Computed values

Calculations on L12 Ni3Ge (Pm-3m) with PBEsol yield a net magnetic moment μ of 0.0 μB per atom.